Computed values

Compound & System & Method & Remark & Result \\
\hline
W (110), bare & reaction MeSH → CH3S* + H* (by C-H scission; MeSH = methanethiol), 1.13 nm² periodic slab, gas held at 10 Pa & transition-state theory on r2SCAN+rVV10 & this method missed its lab check on sticking probabilities; with estimated vibrations & base-10 logarithm of the Arrhenius A factor for reaction from the adsorbed precursor state in s⁻¹ at 250 °C 13.8; log k (base 10, k in s⁻¹) for the surface reaction from the adsorbed state at 250 °C 7.1 \\
OH-terminated amorphous SiO$_2$ (4.1 OH nm⁻²) & reaction O-[C2H6ClSi]* + HfCl4 → O-HfCl3* + [C2H6ClSi]Cl at a full inhibitor layer of dichlorodimethylsilane (bound by SiMe2Cl2 + H* → SiC2H6Cl* + HCl; 2.8 per nm²), less one molecule per cell,, 1.45 nm² periodic slab, gas held at 10 Pa & transition-state theory on r2SCAN+rVV10 & not checked against measurements; one patch of a glass that a learned potential made; the slab has a lower form; with estimated vibrations & base-10 logarithm of the Arrhenius A factor for reaction from the adsorbed precursor state in s⁻¹ at 250 °C 13.1; log k (base 10, k in s⁻¹) for the surface reaction from the adsorbed state at 250 °C -8.3 \\
Ru (0001), bare & reaction Ta(NMe2)5 → Ta(NMe2)4* + NMe2* (Ta(NMe2)5 = pentakis(dimethylamido)tantalum) at a full inhibitor layer of acetylacetone (enol) (bound by Hacac → C5H7O2* + ½ H2; 2.5 per nm²), 1.57 nm² periodic slab, gas held at 10 Pa & transition-state theory on r2SCAN+rVV10 & not checked against measurements; from a constrained structure, not a true saddle; the inhibitors move aside, over an unknown barrier; with estimated vibrations & base-10 logarithm of the Arrhenius A factor for reaction from the adsorbed precursor state in s⁻¹ at 250 °C 9.0; log k (base 10, k in s⁻¹) for the surface reaction from the adsorbed state at 250 °C -16.9 \\
Si(100)-(2×1), with one H on each dimer atom & reaction Si-H* + Ru(EtCp)(dmpd) → Si-Ru(dmpd)* + EtCpH (with further changes of bonds; Ru(EtCp)(dmpd) = (2,4-dimethylpentadienyl)(ethylcyclopentadienyl)ruthenium), 1.18 nm² cell, gas at 10 Pa & transition-state theory on r2SCAN+rVV10 & this method missed its lab check on sticking probabilities; a lower path may exist; crowded by its periodic images; the saddle covers only part of the step; with estimated vibrations & base-10 logarithm of the Arrhenius A factor for reaction from the adsorbed precursor state in s⁻¹ at 250 °C 13.2; log k (base 10, k in s⁻¹) for the surface reaction from the adsorbed state at 250 °C -2.2 \\
bare TiN(100) surface & reaction [C2F3O2]* + Ru(tmm)(CO)3 → [C2F3O2]Ru(tmm)(CO)2* + CO (Ru(tmm)(CO)3 = tricarbonyl(trimethylenemethane)ruthenium) at a full inhibitor layer of CF3COOH (bound by CF3COOH → C2O2F3* + ½ H2; 5.6 per nm²), less one molecule per cell,, 1.78 nm² periodic slab, gas held at 10 Pa & transition-state theory on r2SCAN+rVV10 & not checked against measurements; from a constrained structure, not a true saddle; its electronic state is in doubt; with estimated vibrations & base-10 logarithm of the Arrhenius A factor for reaction from the adsorbed precursor state in s⁻¹ at 250 °C 11.3; log k (base 10, k in s⁻¹) for the surface reaction from the adsorbed state at 250 °C -38.1 \\
Cu2O(100) with 5.6 bridging OH per nm² (a model of copper's native oxide) & reaction O-H* + MoOF4 → O-MoF4(OH)*, 1.43 nm² cell, gas at 10 Pa & transition-state theory on r2SCAN+rVV10 & this method missed its lab check on sticking probabilities; an electron probably moves on adsorption; with estimated vibrations & base-10 logarithm of the Arrhenius A factor for reaction from the adsorbed precursor state in s⁻¹ at 250 °C 13.0; log k (base 10, k in s⁻¹) for the surface reaction from the adsorbed state at 250 °C 2.3 \\
OH-terminated amorphous Al$_2$O$_3$ (7.2 OH nm⁻²) & reaction Mo(MeCp)(CO)2(NO) → Mo(MeCp)(CO)(NO)* + CO (Mo(MeCp)(CO)2(NO) = dicarbonyl(methylcyclopentadienyl)(nitrosyl)molybdenum) at a full inhibitor layer of acetylacetone (enol) (bound by Hacac + OH* → C5H7O2* + H2O; 3.6 per nm²), 1.11 nm² periodic slab, gas held at 10 Pa & transition-state theory on r2SCAN+rVV10 & not checked against measurements; a surface atom is drawn up, over an unknown barrier; an unconfirmed saddle; one patch of a glass that a learned potential made; the slab has a lower form; with estimated vibrations & base-10 logarithm of the Arrhenius A factor for reaction from the adsorbed precursor state in s⁻¹ at 250 °C 11.3; log k (base 10, k in s⁻¹) for the surface reaction from the adsorbed state at 250 °C -12.9 \\
OH-terminated amorphous HfO$_2$ (6.7 OH nm⁻²) & reaction Hf(NEtMe)4 → HfC12H32N4(H)* (in which the surface's O-H bond parts, with what it took from the surface in brackets; Hf(NEtMe)4 = tetrakis(ethylmethylamido)hafnium) at a full inhibitor layer of butylphosphonic acid (bound by BuPO3H2 + OH* → PC4H10O3* + H2O; 3.3 per nm²), less one molecule per cell,, 1.19 nm² periodic slab, gas held at 10 Pa & transition-state theory on r2SCAN+rVV10 & not checked against measurements; from a constrained structure, not a true saddle; one patch of a glass that a learned potential made; with estimated vibrations & base-10 logarithm of the Arrhenius A factor for reaction from the adsorbed precursor state in s⁻¹ at 250 °C 9.4; log k (base 10, k in s⁻¹) for the surface reaction from the adsorbed state at 250 °C 9.7; log10(k$_{rev}$/s⁻¹) at 250 °C 7.7; log10 of the one-way (forward) rate per site in s⁻¹ at 250 °C, with no reverse reaction 4.1 \\
a-Si$_3$N$_4$ surface bearing 4.3 NH$_2$ groups and 4.3 NH groups per nm² & reaction Mo(CO)6 → MoC6O6(NH2)* (in which the surface's Si-N bond parts, with what it took from the surface in brackets) at a full inhibitor layer of acetic acid (bound by AcOH + NH2* → C2H3O2* + NH3; 4.3 per nm²), less one molecule per cell,, 1.16 nm² periodic slab, gas held at 10 Pa & transition-state theory on r2SCAN+rVV10 & not checked against measurements; its edge-sharing tetrahedra may be unusually reactive; one patch of a glass that a learned potential made; the slab has a lower form; with estimated vibrations & base-10 logarithm of the Arrhenius A factor for reaction from the adsorbed precursor state in s⁻¹ at 250 °C 12.2; log k (base 10, k in s⁻¹) for the surface reaction from the adsorbed state at 250 °C -2.8 \\
Cu (111), bare & reaction HfCp(NMe2)3 → C11H22HfN3* + H* (by C-H scission; HfCp(NMe2)3 = (cyclopentadienyl)tris(dimethylamido)hafnium) at a full inhibitor layer of aniline (bound by aniline → C6H6N* + ½ H2; 5.4 per nm²), 1.48 nm² periodic slab, gas held at 10 Pa & transition-state theory on r2SCAN+rVV10 & not checked against measurements; a surface atom is drawn up, over an unknown barrier; from a constrained structure, not a true saddle; with estimated vibrations & base-10 logarithm of the Arrhenius A factor for reaction from the adsorbed precursor state in s⁻¹ at 250 °C 12.7; log k (base 10, k in s⁻¹) for the surface reaction from the adsorbed state at 250 °C -17.9 \\
clean TiSi$_2$(001) with the C54 structure & reaction HfCl4 → HfCl3* + Cl* at a full inhibitor layer of aniline (bound by aniline → C6H6N* + H*; 4.5 per nm²), 1.57 nm² periodic slab, gas held at 10 Pa & transition-state theory on r2SCAN+rVV10 & not checked against measurements; from a constrained structure, not a true saddle; the inhibitors move aside, over an unknown barrier; the slab has a lower form; the top may be a constrained point on the way into the layer; with estimated vibrations & base-10 logarithm of the Arrhenius A factor for reaction from the adsorbed precursor state in s⁻¹ at 250 °C 13.5; log k (base 10, k in s⁻¹) for the surface reaction from the adsorbed state at 250 °C -11.7 \\
Ge(100)-(2×1) with H-Ge-Ge-H surface dimers (one H per dimer atom) & reaction PCl3 → PCl2* + Cl*, 1.28 nm² periodic slab, gas held at 10 Pa & transition-state theory on r2SCAN+rVV10 & this method missed its lab check on sticking probabilities; a lower path may exist; a structure isn't fully relaxed; other bonds change too; the saddle may be that of another motion; with estimated vibrations & base-10 logarithm of the Arrhenius A factor for reaction from the adsorbed precursor state in s⁻¹ at 250 °C 12.8; log k (base 10, k in s⁻¹) for the surface reaction from the adsorbed state at 250 °C -7.3 \\
Mo (110), bare & reaction Ru(tmm)(CO)3 → C7H5O3Ru* + H* (by C-H scission; Ru(tmm)(CO)3 = tricarbonyl(trimethylenemethane)ruthenium) at a full inhibitor layer of 3-hexyne (bound by hexyne → C6H9* + ½ H2; 3.3 per nm²), 1.54 nm² periodic slab, gas held at 10 Pa & transition-state theory on r2SCAN+rVV10 & not checked against measurements; with estimated vibrations & base-10 logarithm of the Arrhenius A factor for reaction from the adsorbed precursor state in s⁻¹ at 250 °C 10.6; log k (base 10, k in s⁻¹) for the surface reaction from the adsorbed state at 250 °C -8.7 \\
fully OH-covered 4H-SiC(0001) with one OH on each top Si site & reaction O-H* + MoO2Cl2 → O-MoOCl2(OH)*, 0.98 nm² periodic slab, gas held at 10 Pa & transition-state theory on r2SCAN+rVV10 & this method missed its lab check on sticking probabilities; a higher saddle may lie on the way; a lower path may exist; an unconfirmed saddle; on the hexagonally stacked one of this polytype's two terraces; with estimated vibrations & base-10 logarithm of the Arrhenius A factor for reaction from the adsorbed precursor state in s⁻¹ at 250 °C 10.3; log k (base 10, k in s⁻¹) for the surface reaction from the adsorbed state at 250 °C -3.4 \\
Co (0001), bare & reaction Ru(EtCp)2 → Ru(EtCp)* + EtCp* (Ru(EtCp)2 = bis(ethylcyclopentadienyl)ruthenium) at a full inhibitor layer of aniline (bound by aniline → C6H6N* + ½ H2; 2.0 per nm²), less one molecule per cell,, 1.47 nm² periodic slab, gas held at 10 Pa & transition-state theory on r2SCAN+rVV10 & not checked against measurements; from a constrained structure, not a true saddle; the top may be a constrained point on the way into the layer; with estimated vibrations & base-10 logarithm of the Arrhenius A factor for reaction from the adsorbed precursor state in s⁻¹ at 250 °C 13.1; log k (base 10, k in s⁻¹) for the surface reaction from the adsorbed state at 250 °C 6.6 \\